| Crystal | Space group | Method | low-frequency dielectric constant |
|---|---|---|---|
| cerium oxychloride | P4/nmm | r2SCAN+U and HSE06 | 15.6 |